Simulation summary

Calculations on a Zr-on-Y substitution in YNbO4 (space group P2/c, monoclinic) (site fraction 1/4) with DFT (PBEsol) yield a net magnetic moment of the simulation cell (spin only) of 1 Bohr magnetons.
With LAK, we obtain for a neutral vacant Al site (next to 4 As) in Al5PAs3Sb (space group R3m, rhombohedral) (40-site supercell) (remark: doubtful: the moment doesn't fit the electron count, so bands are partly filled on this k-mesh) a net magnetic moment of the simulation cell (spin only) of 1.222 Bohr magnetons and a largest atomic spin magnetic moment of 0.285 Bohr magnetons.
Calculations on an In-on-Sn substitution in SnGeO4 (space group P21/c, monoclinic) (with 25% indium) with PBE+D3 (remark: doubtful) yield a net magnetic moment of the simulation cell (spin only) of 0.056 Bohr magnetons and a largest atomic spin magnetic moment of 0.016 Bohr magnetons.
With SCAN, we obtain for an I-on-Te substitution in Mg3ZnTe4 (space group P-43m, cubic) (site fraction 1/16) (remark: doubtful) a net magnetic moment of the simulation cell (spin only) of 0.250 Bohr magnetons and a largest atomic spin magnetic moment of 0.048 Bohr magnetons.